Simulation summary

Crystal & Space group & Theory & K$_{0}$ [GPa] \\
\hline
Sr2(NO3)(OH)3 & P-62m & r²SCAN & 61 \\
ordered SrSe$_{0.25}$S$_{0.75}$ & C2/m, No. 12 & r²SCAN+rVV10 & 52 \\
MgPt5Ge & P4/mmm & r²SCAN & 201 \\
Sc$_{2}$Hf$_{3}$Fe$_{2}$ & C2/m, No. 12 & r²SCAN & 95 \\